Task: estimate the r2SCAN meta-GGA result for an O atom (bonded to 1 In, 1 Ga and 2 Zn; 2.73 Å from the defect) at an O vacancy holding two H (charge +2; as one H on metal and a hydroxyl; the missing O was bonded to 2 In, 1 Ga and 1 Zn; nearest metals Ga at 2.0 Å, In at 2.2 Å, Zn at 2.5 Å, In at 2.5 Å and Zn at 3.2 Å) in amorphous form of InGaZnO4 (remark: not checked against measurements; a learned potential made the glass; without the cell's charged background, about 0.2 eV higher per unit of positive charge; with the core hole its sign may differ).
Answer: initial-state O 1s core-level shift (CLS) from the mean O binding energy in the defect-free film -0.21 eV and O 1s binding energy shift in the initial-state approximation, relative to the same atom without the defect 0.19 eV

Task: estimate the r2SCAN meta-GGA result for an O atom (bonded to 4 In; 2.82 Å from the defect) at interstitial H (charge -1; as a hydroxyl; nearest metals Zn at 2.5 Å, Zn at 2.6 Å, In at 2.6 Å, In at 2.6 Å and In at 2.8 Å) in amorphous oxide of In and Zn in the atomic ratio 2:1 (remark: not checked against measurements; a learned potential made the glass; it may ionize in a larger cell; metals trap two of the electrons, and in HSE06 such forms are almost never as stable as charge +1; includes a lasting rearrangement of the glass; without the cell's charged background, about 0.2 eV higher per unit of positive charge; with the core hole its sign may differ).
Answer: initial-state O 1s core-level shift (CLS) from the mean O binding energy in the defect-free film 0.17 eV and O 1s binding energy shift in the initial-state approximation, relative to the same atom without the defect -0.21 eV